r2SCAN predicts that a neutral missing gallium atom (V_Ga) in MnRh3Ga2 (#164) (vs. pure elements, 36 atoms/cell) (remark: doubtful: it includes the strain energy of another functional's geometry) has a ΔEf of 3.23 eV.